Calculated properties

Compound, Symmetry, Case, measured, Theory, Remark, ΔH_f [eV atom⁻¹]
SbB5P6, "Amm2, No. 38", -, -, SevenNet-0 (machine-learned potential), doubtful: it includes the strain energy of another functional's geometry, 0.37
ordered PtSi0.25Ge0.75, "Pm, No. 6", -, -, DFT (PBE), doubtful: it includes the strain energy of another functional's geometry, -0.50
ordered Ga0.5Al0.5N, "P4/mmm, No. 123", -, -, PET-MAD-S 1.6 (machine-learned potential), -, -0.82
Zn13K, "Fm-3c, No. 226", -, -, SevenNet-l3i5 (machine-learned potential), -, -0.07
AlLuO3, "R3m, No. 160", -, -, DFT (PBEsol), doubtful: it includes the strain energy of another functional's geometry, -3.24
PbSrTi2O6, P4/mmm, -, -, DFT (PBE), -, -2.69
Pt3NiGe2Si2, Pm, -, -, revPBE, -, -0.47
AlB4N4As, "Cm, No. 8", -, -, SevenNet-l3i5 (machine-learned potential), doubtful: it includes the strain energy of another functional's geometry, -0.65
BiSe, "Fm-3m, No. 225", -, "BiSe (P-3m1): formation enthalpy -48.1 kJ/mol (298.15 K, direct synthesis calorimetry)", vdW-DF-C09, -, -0.20
SbGaSe2Te, "R3m, No. 160", -, -, DFT-LDA, doubtful: it includes the strain energy of another functional's geometry, -0.24
Y3Sc2AlN6, P3m1, P3m1 order with 7% unlike pairs, -, PET-MAD-S 1.6 (machine-learned potential), -, -1.85
Ba2HgFeS4, P4/mmm, -, -, SevenNet-l3i5 (machine-learned potential), -, -1.09
Sc2Ge2Te5, "P-3m1, No. 164", -, -, r2SCAN+SOC, doubtful: it includes the strain energy of another functional's geometry, -0.74
MgSr3HF7, "Amm2, No. 38", -, -, DFT (PBEsol), -, -3.33
Ag8CrO6, P63cm, -, -, PBE+U, -, -0.55
CrTiO2Cl2, "Pmm2, No. 25", -, -, DFT-LDA, doubtful: it includes the strain energy of another functional's geometry, -2.25